Au_2 cluster on 1L-MoTe2, lowest-energy flat-lying configuration / r2SCAN+rVV10 / shortest Au-Au distance within the cluster: 2.57 Å / shortest distance to a surface Te atom: 2.75 Å / net Bader charge on the cluster: -0.32 e / net Hirshfeld spin moment on the cluster: 0.0 μB / adhesion energy against the free cluster frozen in this shape (positive if bound): 1.59 eV